Computed values

| crystal | system | theory | remark | result |
|---|---|---|---|---|
| In at the coincidence interface of Mo(110) with N-terminated TiN(111) | one solute atom per 0.98 nm², matched at 14:13 surface cells, rotated by 0.8°, TiN strained by 0.2% and -2.7% | RPBE | the same calculation in r2SCAN missed its lab check; an idealized interface, with no sites tried inside the TiN; the fracture surfaces are metastable | Rice-Wang change in the work of separation per solute atom (negative if embrittling) (solute on the Mo fracture surface) -2.16 eV |
| Pd at the Mo(110)/TaN(0001) coincidence interface with Ta-terminated WC-type TaN | one solute atom per 1.05 nm², matched at 15:14 surface cells, rotated by 0.4°, TaN strained by 1.4% and -0.7% | GGA-PBEsol | the same calculation in r2SCAN missed its lab check; an idealized interface, with no sites tried inside the TaN | Rice-Wang change in the work of separation per solute atom (negative if embrittling) (solute on the TaN fracture surface) -1.05 eV |
| Mg at the Ru(0001)/Si-terminated 3C-SiC(111) coincidence interface | one solute atom per 0.76 nm², matched at 4:3 surface cells, rotated by 30°, SiC strained by 1.4% and 1.4% | r²SCAN | this method missed its lab check; an idealized interface, with no sites tried inside the SiC; includes a transfer of charge that parted faces wouldn't have | Rice-Wang change in the work of separation per solute atom (negative if embrittling) (solute on the SiC fracture surface) -0.49 eV; change in the work of separation per area (solute on the SiC fracture surface) -0.10 J/m² |
| P at the Σ27 (115)[1-10] symmetric tilt grain boundary in fcc Cu | one solute atom per 1.00 nm² | GGA-PBEsol | only its sign in r2SCAN was checked against measurements | Rice-Wang change in the work of separation per solute atom (negative if embrittling) (solute left where the cleavage finds it) -0.59 eV |